Calculated properties

C4H14N2O16Se6Zn2 (P-1); r2SCAN+rVV10; m_e* (DOS) 4.9 m₀; N_C (300 K) 2.7e+20 per cm³; energy of the next conduction band above the lowest one 0.35 eV; m_h* 6.9 m₀; valence band DOS mass 8.0 m₀; effective density of states at the valence band edge at 300 K 5.7e+20 per cm³
C11H21N2O5P (P21); r2SCAN+rVV10; m_e* (DOS) 13 m₀; N_C (300 K) 1.2e+21 per cm³; energy of the next conduction band above the lowest one 0.00 eV; m_h* 23 m₀; valence band DOS mass 12 m₀; effective density of states at the valence band edge at 300 K 9.9e+20 per cm³
monoclinic PdZnY2O6 (P2_1/c, monoclinic); r²SCAN; m_e* (DOS) 4.0 m₀; N_C (300 K) 2e+20 per cm³; energy of the next conduction band above the lowest one 0.00 eV; m_h* 2.5 m₀; valence band DOS mass 3.3 m₀; effective density of states at the valence band edge at 300 K 1.5e+20 per cm³
monoclinic USr2Na3Te6 (C2/m, monoclinic); r2SCAN+rVV10; m_e* (DOS) 6.9 m₀; N_C (300 K) 4.5e+20 per cm³; energy separation to the next conduction band of the same spin 0.00 eV; m_h* 1.9 m₀; valence band DOS mass 4.4 m₀; effective density of states at the valence band edge at 300 K 2.3e+20 per cm³
orthorhombic SnGa4O7 (Pmn2_1, orthorhombic); r²SCAN; m_e* (DOS) 0.85 m₀; N_C (300 K) 2e+19 per cm³; energy of the next conduction band above the lowest one 0.09 eV; m_h* 3.0 m₀; valence band DOS mass 2.9 m₀; effective density of states at the valence band edge at 300 K 1.3e+20 per cm³
monoclinic PdNiY2O6 (C2/m, monoclinic); r2SCAN+U; m_e* (DOS) 8.9 m₀; N_C (300 K) 6.6e+20 per cm³; energy separation to the next conduction band of the same spin 0.08 eV; m_h* 2.4 m₀; valence band DOS mass 2.4 m₀; effective density of states at the valence band edge at 300 K 9.1e+19 per cm³
Na2TlHgF8 (P-1); r²SCAN; m_e* (DOS) 25 m₀; N_C (300 K) 3.1e+21 per cm³; energy separation to the next conduction band of the same spin 2.02 eV; valence band DOS mass 21 m₀; effective density of states at the valence band edge at 300 K 2.4e+21 per cm³; energy separation to the next valence band of the same spin 0.45 eV
orthorhombic SnZnCa2O5 (Cmc2_1, orthorhombic); r²SCAN; m_e* (DOS) 0.33 m₀; N_C (300 K) 4.8e+18 per cm³; energy of the next conduction band above the lowest one 1.26 eV; m_h* 3.4 m₀; valence band DOS mass 5.1 m₀; effective density of states at the valence band edge at 300 K 2.9e+20 per cm³